Task: estimate the HSE06 result for a neutral mercury-on-zinc antisite (HgZn) (site 4 of 5) in monoclinic Hg3Zn5S4Se4 (Pm) (32-atom cell).
Answer: calculated widest band gap in the vicinity of the Fermi level 1.350 eV and calculated ε(lowest unoccupied) − ε(highest occupied) 1.350 eV